Within harmonic transition-state theory on RPBE//rev-vdW-DF2, the dissociation of adsorbed CH3CH(CH3)OH into adsorbed CH3CH(CH3)O and H on the Ir(111) surface precovered with 1.9 MeCp ligands per nm² (1.61 nm² cell) (remark: any barrier to entering the layer is left out; may be too fast, as any rise to the separated fragments isn't counted) is found to have a log10 of the reactive sticking probability at 300 °C, assuming no blocking by the layer of -14.3.

Within ωB97M-V//ωB97X-D3(BJ), gaseous V(NtBu)F2 (name: (tert-butylimido)difluorovanadium) (remark: not checked against measurements) is found to have an adiabatic ionization energy of 8.78 eV.

Within r2SCAN, an O atom (bonded to 2 Ga and 1 Zn; 3.29 Å from the defect) at interstitial H (charge -1; as a hydroxyl; nearest metals Ga at 2.5 Å, Ga at 2.8 Å, Ga at 2.8 Å, Ga at 2.8 Å and Zn at 3.2 Å) in amorphous Ga-Zn-O with Ga:Zn = 5:1 (remark: such values missed their lab check; a learned potential made the glass; metals trap two of the electrons) is found to have a ¹⁷O C_Q of 5.78 MHz and an EFG asymmetry parameter η of 0.52.

An O atom (bonded to 3 Ga; 3.14 Å from the defect) at interstitial H (charge +1; as a hydroxyl; nearest metals Ga at 2.3 Å, Ga at 2.5 Å, Ga at 2.6 Å, Ga at 2.7 Å and Ga at 2.9 Å) in amorphous In-Ga-O with In:Ga = 1:5 was studied in r2SCAN (remark: not checked against measurements; a learned potential made the glass; without the cell's charged background, about 0.2 eV higher per unit of positive charge; with the core hole its sign may differ), where its initial-state O 1s core-level shift (CLS) from the mean O binding energy in the defect-free film equals 0.46 eV and its change in the atom's initial-state O 1s binding energy on introducing the defect equals 0.16 eV.

One impact of a neutral 25 eV Ar atom on reconstructed β-Si3N4(0001) without any termination (incident along the normal, on a line that passes 0.67 Å from N 0.5 Å below the top and 1.64 Å from Si 0.9 Å below the top, slab at 0 K, depths below the host's highest atom, negative above it) was studied in r2SCAN molecular dynamics (remark: one trajectory, not a mean), where its projectile depth at 42 fs equals 0.21 Å, its projectile depth at 55.1 fs equals 0.55 Å, its projectile depth at 116.8 fs equals 0.99 Å, its projectile depth at 167.3 fs equals -0.04 Å, its projectile depth at 220.2 fs equals -1.82 Å and its projectile depth at 253.4 fs equals -3.03 Å.

Within RPBE ΔSCF on r2SCAN+rVV10 geometries, an O atom (bonded to C, and to Al of the surface; one of 2 alike) of intact adsorbed CO2 on clean Al(111) surface (coverage 0.91 per nm²) (remark: not checked against measurements; at best metastable, as a reacted form is lower) is found to have an O 1s BE shift (after adding the work function of the surface without adsorbates, reference: O attached to C in CO2 vapor) of -6.21 eV.

cyclo[C(CH2)CCHCHCH] adsorbed on Si-terminated PtSi(011) (axes b < a < c) precovered with 15.8 Si per nm² (1.58 nm² cell) was studied in rev-vdW-DF2 (remark: this method missed its lab check on clean surfaces; the surface itself rearranges; the search may have missed a lower arrangement of the layer), where its formation energy referenced to gas-phase CH4 and H2 equals 5.86 eV and its change in adsorption energy relative to the clean surface (positive = weaker binding) equals -0.27 eV.

Within LAK on r2SCAN geometries, an O atom (bonded to 1 In, 1 Ga and 1 Zn at 1.82 to 2.14 Å) (the lower in coupling of 2 such) in In-Ga-Zn oxide (amorphous, 3:2:1 metal atomic ratio) (defect-free, quenched sample 6) (remark: such values missed their lab check; a learned potential made the glass) is found to have a ¹⁷O C_Q of 4.37 MHz.

Within HSE06 on r2SCAN geometries, an O atom (bonded to 2 Ga and 1 Zn; 3.51 Å from the defect) at an O vacancy (charge 0; the missing O was bonded to 2 Ga and 1 Zn; nearest metals Ga at 1.5 Å, Zn at 1.8 Å, In at 2.5 Å, Ga at 3.0 Å and Zn at 3.2 Å) in In-Ga-Zn oxide (amorphous, 2:3:1 metal atomic ratio) (remark: such values missed their lab check; a learned potential made the glass) is found to have a ¹⁷O C_Q of 6.22 MHz.

Within harmonic transition-state theory on optB88-vdW//rev-vdW-DF2, I2* dissociation into 2 I* on the Si/Ti-terminated Ti5Si3(0001) surface (remark: the same calculation in rev-vdW-DF2 missed its lab check on barriers; the program warned about an electronic state; no saddle was found on the path; a reactant or product has no intact minimum) is found to have a base-10 logarithm of the per-site reverse rate constant in s⁻¹ at 300 °C and unit coverages of -15.5.

The recoil ejection of S from the surface of initially clean Mo(100) surface with S at a coverage of 15.2 × 10¹⁴ cm⁻² (kick along the outward normal to the S atom, which has 3 S-Mo bonds to the surface and is outermost, 0.79 nm² cell at 0 K, one trajectory after a recoil of 6.365 eV) was studied in r2SCAN molecular dynamics, where its sphere-integrated magnetic moment on the S after 8.87 fs equals 0.00 μB, its sphere-integrated magnetic moment on the S after 19.84 fs equals 0.00 μB, its sphere-integrated magnetic moment on the S after 35.14 fs equals 0.69 μB, its sphere-integrated magnetic moment on the S after 56.75 fs equals 0.94 μB and its sphere-integrated magnetic moment on the S after 82.22 fs equals 1.01 μB.

a 6-layer MoS2 film with layer sequence AbA CaC AbA BcB AbA BcB (sites lettered from the bottom, anions in capitals) was studied in rev-vdW-DF2 (remark: not checked against measurements), where its vdW gap d_vdW between layers 1 and 2 from the bottom (atomic plane to atomic plane) equals 3.017 Å, its vdW gap d_vdW between layers 2 and 3 from the bottom (atomic plane to atomic plane) equals 3.016 Å, its vdW gap d_vdW between layers 3 and 4 from the bottom (atomic plane to atomic plane) equals 3.014 Å, its vdW gap d_vdW between layers 4 and 5 from the bottom (atomic plane to atomic plane) equals 3.016 Å and its vdW gap d_vdW between layers 5 and 6 from the bottom (atomic plane to atomic plane) equals 3.017 Å.

Within DD-r2SCAN, the tin–nickel complex (Sn_Si–Ni_i) in diamond cubic silicon (net spin 1 μB at charge +1 and 0 μB at charge 0) (remark: the pair isn't bound at some charges; from an extrapolated curve; such barriers missed their lab check, and real ones can be far lower) is found to have a classical thermal barrier for hole capture from the 1D configuration-coordinate model, starting charge state 0 of 0.00 eV.

Within harmonic transition-state theory on r2SCAN+rVV10//rev-vdW-DF2, SiH3Cl(ads) → SiH2Cl(ads) + H(ads) on C54 TiSi2(111) (Si termination, CH3CH(CH3)O precoverage 4.4 nm⁻²) (1.36 nm² cell) (remark: the same calculation in rev-vdW-DF2 missed its lab check on clean surfaces' barriers; the surface itself rearranges; the layer rearranges into a higher form than its reference, and a lower one may exist; the layer has a lower arrangement that the search missed; counts from the reactant's rearranged layer; the top may be too high, as its layer is in a higher form than the reactant's; the search may have missed a lower arrangement of the layer) is found to have a base-10 logarithm of the per-site reverse rate constant in s⁻¹ at 300 °C and unit coverages of 11.2.

A Zn atom (with a share of the trapped electrons; neighbours O at 1.95, 1.98 and 2.06 Å; nearest metal In at 2.75 Å; 2.77 Å from the defect) at interstitial H (charge -1; as a hydroxyl; nearest metals Zn at 2.4 Å, Zn at 2.5 Å, Zn at 2.8 Å, Zn at 2.8 Å and Zn at 2.8 Å) in amorphous In-Zn oxide (In:Zn = 1:1) was studied in r2SCAN (remark: not checked against measurements; a learned potential made the glass; it may ionize in a larger cell; metals trap two of the electrons, and in HSE06 such forms are almost never as stable as charge +1; without the cell's charged background, about 0.2 eV higher per unit of positive charge; with the core hole its sign may differ), where its initial-state Zn 1s core-level shift (CLS) from the mean Zn binding energy in the defect-free film equals 0.70 eV and its change in the atom's initial-state Zn 1s binding energy on introducing the defect equals 0.94 eV.

Within PBE0-D3(BJ)/SMD//B3LYP-D4 with no outer waters, the aqueous conversion of [Y(C2H3O2)2(H2O)5]⁺ (tricapped trigonal prismatic, singlet, ligand bound by 4 carboxyl O) to [Y(C2H3O2)2(H2O)7]⁺ (tricapped trigonal prismatic, singlet, ligand bound by 2 carboxyl O) (balanced by liquid water; ligand, in any protonation state: acetate) (remark: not checked against measurements) is found to have a standard-state Gibbs free energy change (25 °C) of 25.8 kJ mol⁻¹.

Within ωB97M-V//r2SCAN+rVV10, the reaction O-H* + O-TiF3* → (O)2TiF2* + HF (later ligand exchange; following O-H* + TiF4 → O-TiF3* + HF; the grafted Ti is bonded to one O and one OH of the surface) on hydroxylated (001) surface of anatase TiO2, bearing 4.7 terminal OH groups per square nanometre (1.28 nm² cell) (remark: not checked against measurements) is found to have an overall reaction energy, products separated of 0.78 eV, a reaction energy with products still adsorbed of 0.44 eV and an E_des (product) of 0.34 eV.

Within PBE0-D3(BJ)/SMD//B3LYP-D4, the aqueous cleavage of the Si-Ge bond of SiH-Ge at a corner of a ten-atom cage cut from silicon and capped with H, as on a (111) face, with Si elsewhere (a cluster model of SiGe) by water (3 further explicit waters, in pure water, associative path) (remark: this method missed its lab check) is found to have a ΔG of the reactant complex vs. separated reactants (25 °C) of 16.7 kJ mol⁻¹, a first transition-state Gibbs energy referenced to infinitely separated reactants (silicon–oxygen bond formation and 2 hydrogen transfers, 25 °C) of 98.5 kJ mol⁻¹, a ΔG for forming the first intermediate, an adduct, from the separate reactants at 25 °C of 90.3 kJ mol⁻¹, a relative Gibbs energy ΔG of INT2 (bond cleaved, incoming group bound to the central atom, 25 °C, separated reactants as zero) of 105.9 kJ mol⁻¹, a Gibbs free energy change at 25 °C from the separated reactants to the third transition state (2 H transfers) of 106.3 kJ mol⁻¹ and a product-complex free energy at 25 °C, referenced to the free reactants of 9.0 kJ mol⁻¹.

the reaction WH2Cp2(g) + 1/4 CH3CH(CH3)OH(g) → W(s) + 7/2 CH3CCH(g) + 1/4 CO(g) was studied in r2SCAN+rVV10//rev-vdW-DF2 (remark: this method missed its lab check, putting depositions too far uphill), where its reaction energy without zero-point or thermal corrections equals 5.14 eV, its Gibbs reaction energy at 200 °C, all gases at 1 bar each equals 2.61 eV, its Gibbs reaction energy at 300 °C, all gases at 1 bar each equals 2.11 eV and its Gibbs reaction energy at 400 °C, all gases at 1 bar each equals 1.62 eV.

gaseous BCl2(NHMe) (name: dichloro(methylamino)borane) was studied in G0W0@ωB97X-D3(BJ)//ωB97X-D3(BJ), where its BE of occupied level 7 (levels counted from the highest, degeneracies grouped) equals 14.2 eV, its BE of occupied level 8 (levels counted from the highest, degeneracies grouped) equals 15.7 eV, its BE of occupied level 9 (levels counted from the highest, degeneracies grouped) equals 15.8 eV, its BE of occupied level 10 (levels counted from the highest, degeneracies grouped) equals 16.7 eV and its BE of occupied level 11 (levels counted from the highest, degeneracies grouped) equals 18.5 eV.

An O atom (neighbours Ga at 1.85 Å (which has 4 O), Ga at 1.91 Å (4 O), Zn at 2.11 Å (4 O); 1.55 Å from the defect) at an O vacancy (charge +2; the missing O was bonded to 2 Ga and 2 Zn; nearest metals Ga at 1.8 Å, Ga at 2.0 Å, Zn at 2.1 Å, Zn at 2.6 Å and Zn at 3.4 Å) in amorphous Ga-Zn-O with Ga:Zn = 1:1 (1 eV broadening, energy scale calibrated to ZnO's measured peak) was studied in r2SCAN with half a core hole (remark: such values missed their lab check; a learned potential made the glass), where its photon energy at which the O K-edge absorption cross section first reaches 0.25 Mb equals 532.43 eV, its O K-edge XAS centroid (528–548 eV) equals 538.72 eV, its position of the 1st of 3 absorption peaks at the O K edge equals 534.4 eV, its O K-edge XAS peak position (peak 2 of 3) equals 541.7 eV and its energy position of peak 3 of 3 in the O K-edge absorption spectrum equals 545.8 eV.

gaseous Hf(OMe)4(py) (name: tetramethoxo(pyridine)hafnium) was studied in r2SCAN-D4//ωB97X-D3(BJ) (remark: not checked against measurements), where its ionisation energy (vertical) equals 8.00 eV, its adiabatic ionization energy equals 7.64 eV, its adiabatic electron affinity equals 0.62 eV and its vertical detachment energy of the anion equals 1.10 eV.

the aqueous cleavage of the Ti-O bond of Ti(OH)F2-OTi(OH)3 (a cluster model of TiO2) by HF with H3O⁺ (3 further explicit waters, etchant at 1 mol/L, its parts already together, a path on which the metal first binds the new group) was studied in ωB97M-V/SMD//B3LYP-D4 (remark: this method missed its lab check; includes the metal's uptake of water; the metal may hold too few waters; forms with a further bridge, which can be much lower, were left out), where its ΔG of the reactant complex vs. separated reactants (25 °C) equals -53.0 kJ mol⁻¹, its ΔG at 25 °C from the separated reactants to the first transition state (Ti–F bond formation with hydrogen transfer) equals -29.7 kJ mol⁻¹, its G(first intermediate) − G(separated reactants) at 25 °C (intermediate with the bond intact and a new non-water group on the metal) equals -92.0 kJ mol⁻¹, its free energy at 25 °C of the second activated complex (2 hydrogen transfers) relative to the sum of the individual reactant free energies equals -43.3 kJ mol⁻¹, its relative free energy of the bond-intact second intermediate bearing a new non-aqua ligand on the metal (25 °C, sum of isolated reactants set to zero) equals -76.3 kJ mol⁻¹ and its G(TS3, Ti-O breaking) − ΣG(isolated reactants) at 25 °C equals -35.0 kJ mol⁻¹.

Within PBEsol, W at the coincidence interface of Rh(111) with bcc Ta(110) (one solute atom per 0.75 nm², matched at 6:5 surface cells, rotated by 19.5°, Ta strained by -0.4% and -2.4%) (remark: the same calculation in r2SCAN missed its lab check; an idealized interface, with no sites tried inside the Ta; the conductor would break within itself first) is found to have a ΔW_sep per solute atom (Rice-Wang), solute on the Rh fracture surface, negative for embrittlement of -0.47 eV.

Within rev-vdW-DF2 on r2SCAN+rVV10 geometries, the reaction Si-O + CH3OH → Si-OCH3 + H-O of one molecule with one Si-O bond in La2Si2O7 (amorphous) (at one 1.62 Å bond picked for a low transition state, with the attacked Si bonded to 4 O, and the leaving O to 1 Si and 2 La at angles of 85° and 125° to the bond) (remark: barely checked against measurements; a learned potential made the glass; other bonds change too; probably about 0.2 eV too low, to judge by coupled cluster on molecules; the search is unsure in glasses with a metal; includes the molecule's move from another atom, where it may react more easily) is found to have an E_act with respect to the molecule's most favorable state next to the bond of 0.96 eV.

the gas-phase dissociative electron attachment e⁻ + PMe2(OiPr) → PMe2⁻ + OiPr was studied in r2SCAN-D4//ωB97X-D3(BJ) (remark: not checked against measurements), where its thermochemical threshold at 0 K equals 2.92 eV.

The reaction O-H* + TiI4 → O-TiI3* + HI (first ligand exchange) on hydroxylated α-Al2O3(0001) surface with 15.3 nm⁻² of bridging OH (1.37 nm² cell) was studied in r2SCAN+rVV10, where its length of the newly formed Ti–O bond in the product equals 2.13 Å.

a single Hf adatom at a close-packed step of V(110) was studied in PBEsol (remark: the same calculation in r2SCAN+rVV10 missed its lab check on metal adatoms), where its adsorption energy at the step foot, relative to the free atom (negative = bound) equals -7.302 eV.

In(CH3)3 + SiF4 → In(CH3)2F + SiF3CH3 (gas-phase ligand exchange) was studied in CCSD(T)//ωB97X-D3(BJ) (remark: not checked against measurements), where its 298 K reaction enthalpy equals 21.2 kJ mol⁻¹.

Within HSE06 on r2SCAN+rVV10 geometries, (La, W) co-doped rutile TiO2 with 2 La and 1 W on Ti sites in 16 formula units (lowest arrangement found, stress-free, space group P1) (remark: not checked against measurements; the rutile cell is partly reconstructed; the rutile cell can't hold a distortion that may lower it) is found to have a calculated band-gap energy of 3.75 eV.

Within HSE06, the vacancy–hydrogen complex (V_P–H_i) in ZB indium(III) phosphide (charge +1, spin 1/2, about Cs symmetry, nucleus: P with 4 In at 2.56 Å, 6.54 Å from the atom with the most spin) (remark: this charge is never the stable one) is found to have a Voronoi spin population of the atom of 0.013 electrons, a s contribution to the site's PAW-sphere spin magnetisation of 0.001 electrons and a p-orbital spin population in the atom's PAW sphere of 0.006 electrons.

Within HSE06, the nitrogen–sulfur complex (N_C–S_C) in carbon [Fd-3m, no. 227] (charge 0, spin 1/2, about Cs symmetry, nucleus: C with 3 C at 1.50 to 1.54 Å and 1 S at 1.68 Å, 1.68 Å from the atom with the most spin, mean of 2 alike) (remark: this charge is never the stable one) is found to have a smallest-magnitude principal value of the ¹³C hyperfine tensor of 56.4 MHz, a ¹³C hyperfine tensor eigenvalue with the second-largest absolute value of 58.0 MHz, a ¹³C hyperfine principal value A_zz (largest in magnitude) of 67.3 MHz and a core contribution to A_iso(¹³C) of -0.98 MHz.